Simulation summary

* CrMoN2 [No. 194], molybdenum-site titanium (Ti_Mo), with 12.5% titanium: PBEsol lattice parameter a 2.739 angstrom, c-axis lattice parameter 10.81 angstrom, ⟨d⟩ from the doped site to its 6 NNs 2.140 angstrom, change in cell volume per atom -0.421 %
* anti-rutile Ti2N, neutral interstitial nitrogen (N_i), 24 atoms/cell: r²SCAN maximum host-atom displacement Δr_max 0.074 angstrom
* Mo2SSe2Te [No. 156]: PBE+D3(BJ) lattice parameter a 3.296 angstrom, c-axis lattice parameter 12.83 angstrom
* NiV2O6 [No. 12]: rev-vdW-DF2 (remark: doubtful) electron band mass 4.10 m_0
* HfTiIr2Si4 [No. 6], neutral silicon vacancy defect (Vac_Si) (site 3 of 4), 32 atoms/cell: PBEsol average DOS within approximately ±0.4 eV of the Fermi level 0.518 states/eV per atom
* Mo3ReS7Te [No. 156], neutral fluorine in an interstitial position (F_i), 36 atoms/cell: rVV10 average DOS within approximately ±0.4 eV of the Fermi level 0.150 states/eV per atom
* Au2WS4 [No. 111]: PBE+D3(BJ) softest optical mode frequency at q = 0 (negative if unstable) 36.12 cm-1
* (100) FeNi2 surface [No. 139], 5.0 Å slab: PBE vacuum work function 4.37 eV
* iron pyrite (FeS2), sulfur-site phosphorus (P_S), with 6.25% phosphorus: PBEsol net magnetic moment of the simulation cell (spin only) 1 μB, maximum atom-resolved spin moment 0.287 μB
* Hf2S3Se [P3m1], Cl substituting for S (site 3 of 3), 1 in 12: r²SCAN (remark: doubtful: it includes the strain energy of another functional's geometry) ΔE_sub 0.12 eV
* zinc-blende ZnSe [F-43m], neutral Li interstitial, 32-atom cell, Se-rich: PBE E_f 0.40 eV
* LaAuIn [No. 189], gold-site copper (Cu_Au) (next to 6 In and 3 La), 1/9 substitution: SevenNet-0 (machine-learned potential) ΔE_sub 1.02 eV
* Ga5Al3As8 [No. 156], neutral gallium on the aluminum site (Ga_Al) (site 3 of 3), 48-atom supercell, referenced to the pure elements: SevenNet-l3i5 (machine-learned potential) E_f 0.32 eV
* Sr2PdPt3 [R-3m]: AM05 (remark: doubtful: it includes the strain energy of another functional's geometry) formation energy from the elements -0.73 eV/atom
* W3Cr2MoN6 [No. 146]: PET-OMat-S (machine-learned potential) cell volume per atom 9.5 A^3/atom
* SnPtS4 [No. 12]: HSE06@PBE calculated Eg 1.58 eV
* (11-20) GaVC2 surface [No. 156], 8.4 Å slab: PBE average DOS within approximately ±0.2 eV of the Fermi level 0.361 states/eV per atom
* Al2NP [No. 166], nitrogen-site silicon (Si_N), 1/7 substitution: PBEsol average DOS within approximately ±0.4 eV of the Fermi level 0.186 states/eV per atom
* cubic RbMgF3, neutral magnesium vacancy defect (Vac_Mg), 40 atoms/cell: PBEsol net magnetic moment of the simulation cell (spin only) 2 μB, maximum atom-resolved spin moment 0.192 μB
* TiMn2 [P63/mmc], Hf substituting for Ti, 25% Hf: PBEsol lattice parameter a 4.713 angstrom, c-axis lattice parameter 7.795 angstrom, ⟨d⟩ from the doped site to its 16 NNs 2.818 angstrom, change in cell volume per atom 2.719 %
* WMoSe4 [Pmmn], sheet, 1 layer: optB88-vdW electron affinity 3.84 eV
* SnGeSe2 [No. 26], neutral germanium on the tin site (Ge_Sn), 32-atom supercell, referenced to the pure elements: rev-vdW-DF2 (remark: doubtful: it includes the strain energy of another functional's geometry) E_f 0.48 eV
* Ti3CN2 [No. 11]: SevenNet-0 (machine-learned potential) VRH shear modulus G 153.1 GPa, VRH-averaged elastic modulus E 389.4 GPa, polycrystalline Poisson's ratio ν (Hill average) 0.272
* SnWO4 [I41md], (110) surface, 4.8 Å film: r2SCAN+D3(BJ) (remark: doubtful: it includes the strain energy of another functional's geometry) surface formation energy -0.05 J m-2
* HgZnS2 [No. 156]: PBEsol (remark: without LO-TO splitting) highest-frequency Γ mode without LO–TO splitting 325 cm-1
* WMo3S4Se4 [No. 156], sulfur-site arsenic (As_S) (site 2 of 4), with 25% arsenic: HSE06 (remark: doubtful) net magnetic moment of the simulation cell (spin only) 0.042 μB, maximum atom-resolved spin moment 0.036 μB
* (010) Si2GeN4 surface [No. 11], 7.4 Å slab: PBE0@PBE ionization energy 7.03 eV
* B3N2P [No. 156], nitrogen-site sulfur (S_N) (site 2 of 2), 1/8 substitution: PW91 average DOS within approximately ±0.4 eV of the Fermi level 0.095 states/eV per atom
* (010) InSe surface [No. 58], 22.2 Å slab: LDA calculated Eg 0.00 eV; vs observed: bulk InSe (phase not stated): band gap = 1.32 eV (0 K)
* 2H-TaS2 [P63/mmc], sheet, 3 layers: r²SCAN average DOS within approximately ±0.2 eV of the Fermi level 0.721 states/eV per atom
* (11-20) θ-TaN surface, 10.2 Å slab: WC (remark: doubtful: it includes the strain energy of another functional's geometry) surface formation energy 3.67 J m-2
* HfTi2Co3Ge2Si [No. 6]: r²SCAN calculated Eg 0.00 eV